{"compound": "AgGa2Se4", "space_group": "P-42m", "system": "neutral O interstitial, 28-atom cell", "method": "r²SCAN", "greatest distance moved by any host atom [Å]": 1.176}
{"compound": "Ca3Al2Ge4", "space_group": "C2/m, #12", "method": "PET-OMat-S (machine-learned potential)", "atomic volume [Å³ per atom]": 22.6}